Computed values

InGaZnO4 (amorphous, low density, 4.75 g/cm³), O atom (neighbours Ga at 1.86 Å (which has 4 O), Ga at 1.87 Å (3 O), Ga at 1.94 Å (4 O); 3.0 Å from the defect) at an O vacancy holding two H (charge +1; as H2; the missing O was bonded to 1 Ga and 2 Zn; nearest metals Ga at 1.8 Å, Zn at 2.6 Å, Zn at 2.8 Å, In at 3.1 Å and Ga at 3.7 Å) / DFT (r2SCAN) (remark: a learned potential made the glass; the structure isn't a minimum in HSE06; this form is never the stable one in HSE06) / net s spin on the atom (in its PAW sphere) 0.005 electrons / net p spin on the atom (in its PAW sphere) 0.054 electrons